Computed values

When Pb2MoO3F4 in Cc, no. 9 is calculated with r2SCAN, the field gradient Vzz (Mo) is 5.87 ×10²¹ V/m², the field gradient's asymmetry (Mo) is 0.12, the quadrupole coupling size (Mo) is 3.12 MHz and the highest NQR line (Mo) is 0.934 MHz. We ran r2SCAN+rVV10 on CsLiCu2Cl4 in I222 and found that its electron mass (along a) is 0.52 m_e, its electron mass (along b) is 0.59 m_e and its electron mass (along c) is 0.87 m_e. When V4ZnC3 in P63/mmc is calculated with r2SCAN, the plasma frequency is 1.78 eV, the rms Fermi velocity is 1.86 ×10⁵ m/s, the resistivity times mean free path is 31.5 ×10⁻¹⁶ Ω m², the lowest plasma frequency is 1.23 eV, the highest plasma frequency is 2.01 eV and the resistivity times mean free path along best axis is 25.2 ×10⁻¹⁶ Ω m². We ran HSE06 on Pu3O4Te in P4/mmm, no. 123 and found that its theoretical band gap is 0.32 eV. We ran r2SCAN on MgCu5Al7 in Imm2 and found that its energy of formation is -0.19 eV/atom. When Cr2Ni9Zn in P4/mmm, no. 123 is calculated with r2SCAN, the volume is 11.0 Å³/atom. We ran HSE06 on Cu(H2PO2)2 in Pbca and found that its theoretical band gap is 4.27 eV. We ran r2SCAN+U on K4Mn2O7 in C2/m and found that its hole mass (at 9° from [101]) is 5.6 m_e, its hole mass (along b) is 9.6 m_e and its hole mass (at 12° from [10−1]) is 19 m_e. When C5H4BrNO in Pna21, no. 33 is calculated with r2SCAN+rVV10, the bulk over shear modulus is 2.37, the longitudinal sound speed is 3.24 km/s, the transverse sound speed is 1.69 km/s, the mean sound speed is 1.89 km/s, the Debye temperature is 248 K and the minimum lattice thermal conductivity is 0.72 W/(m K). We ran r2SCAN on orthorhombic YInO3 and found that its gap slope with pressure is 42.2 meV/GPa, its theoretical gap slope with log volume is -6.69 eV, its theoretical least direct gap slope with log volume is -6.69 eV and its hydrostatic bulk modulus is 159 GPa. We ran r2SCAN shifted to the HSE06 gap on Cu2HfTeSe2 in C2/m, no. 12 and found that its theoretical onset above band gap is 0.47 eV, its onset of direct absorption at 10 per μm is 2.02 eV, its direct absorption at 589 nm is 11 per μm and its efficiency of an ideal solar cell 0.5 μm thick by direct absorption is 17.0 %. When LiGa2NbO6 in C2/c is calculated with r2SCAN, the electrons per atom (filled shells, O 2p) is 4.9 and the band centre from the valence band top (filled shells, O 2p) is -2.19 eV. When Y3RhAl3Sn2 in P-62m, no. 189 is calculated with r2SCAN, the states at Fermi level with spin-orbit coupling is 0.27 per eV per atom. When Sr2PuBr6 in C2/m, no. 12 is calculated with r2SCAN+rVV10 shifted to the HSE06 gap, the refractive index at 589 nm (along b) is 1.77, the refractive index at 589 nm (at 20° from a) is 1.77 and the refractive index at 589 nm (at 26° from c) is 1.95. We ran r2SCAN on La2AgZn4Ge3 in P-4m2, no. 115 and found that its field gradient Vzz (La) is -6.29 ×10²¹ V/m², its field gradient's asymmetry (La) is 0.63, its quadrupole coupling size (La) is 31.3 MHz, its highest NQR line (La) is 6.43 MHz, its field gradient Vzz (Ag) is -9.44 ×10²¹ V/m² and its field gradient's asymmetry (Ag) is 0.00. We ran r2SCAN on Y2Pd2Pt4Si in I4/mmm, no. 139 and found that its mean Bader charge (Y) is 1.88 e, its mean Bader charge (Pd) is -0.56 e, its mean Bader charge (Pt) is -1.11 e and its mean Bader charge (Si) is 1.76 e. We ran r2SCAN on Li7CoN4 in P42/nmc, no. 137 and found that its mean Bader charge (Li) is 0.86 e, its mean Bader charge (Co) is 1.12 e and its mean Bader charge (N) is -1.78 e. When Bi2SnF8 in C2/m, no. 12 is calculated with r2SCAN, the electrons per atom (filled shells, Bi 6s) is 1.9, the band centre from the valence band top (filled shells, Bi 6s) is -7.40 eV, the electrons per atom (filled shells, Bi 6p) is 0.9, the band centre from the valence band top (filled shells, Bi 6p) is -4.37 eV, the electrons per atom (filled shells, Sn 5s) is 1.9 and the band centre from the valence band top (filled shells, Sn 5s) is -3.01 eV. We ran r2SCAN+U on CaNiOs2O8 in Cmmm, no. 65 and found that its net moment is 0.00 μB/atom. When CsBiP2S6 in P21, no. 4 is calculated with r2SCAN+SOC, the valence spin splitting is 15 meV, the valence spin splitting coefficient α is 0.09 eV Å, the conduction spin splitting is 60 meV and the conduction spin splitting coefficient α is 0.27 eV Å. We ran r2SCAN on Ba2Ag5In3 in Ibam, no. 72 and found that its electrons per atom (filled shells, In 5p) is 2.7 and its band centre from the Fermi level (filled shells, In 5p) is -2.14 eV. When C2H7N in P21/c is calculated with r2SCAN+rVV10, the mean Bader basin volume (C) is 8.7 Å³, the mean Bader basin volume (H) is 5.6 Å³ and the mean Bader basin volume (N) is 14.6 Å³. We ran r2SCAN on TlNpTiO6 in P312 and found that its energy of formation is -2.53 eV/atom. When V2Ni5Ru in Pbam, no. 55 is calculated with r2SCAN, the unscreened plasma energy of free electrons is 2.44 eV, the least unscreened plasma energy over polarisations is 2.34 eV, the lowest plasmon is 11.34 eV, the plasmonic quality −ε1/ε2 at 633 nm is 0.17, the sunlight absorbed by an opaque piece is 32 % and the daylight through a 10 nm film is 9 %. When CsNbMoO6 in P3, no. 143 is calculated with HSE06, the theoretical band gap is 4.49 eV. When RhPd5Al6 in Cmmm, no. 65 is calculated with r2SCAN, the mean Bader basin volume (Rh) is 23.2 Å³, the mean Bader basin volume (Pd) is 21.5 Å³ and the mean Bader basin volume (Al) is 6.3 Å³. When FeClF6 in P21, no. 4 is calculated with r2SCAN+U+rVV10, the energy above hull is 30 meV/atom and the density is 2.99 g/cm³. We ran r2SCAN on HfAuIn2 in P4/mmm and found that its quadrupole coupling size (In) is 295 MHz and its highest NQR line (In) is 49.1 MHz. When Ba5Pd2Sn in I4/mcm, no. 140 is calculated with r2SCAN, the nearest neighbours (Pd–Pd) is 2.89 Å, the nearest neighbours (Ba–Pd) is 3.36 Å and the nearest neighbours (Ba–Sn) is 3.70 Å. When Li4Pu3AsS8 in R-3m, no. 166 is calculated with r2SCAN, the energy of formation is -1.57 eV/atom. When Cs2MnInCl6 in R-3m is calculated with r2SCAN+U+rVV10, the energy above hull is 53 meV/atom and the density is 3.66 g/cm³. When Sc4NiPd3 in P4/mmm, no. 123 is calculated with r2SCAN, the plasma frequency is 6.13 eV, the rms Fermi velocity is 6.38 ×10⁵ m/s, the resistivity times mean free path is 8.62 ×10⁻¹⁶ Ω m², the lowest plasma frequency is 6.02 eV, the highest plasma frequency is 6.18 eV and the resistivity times mean free path along best axis is 8.38 ×10⁻¹⁶ Ω m².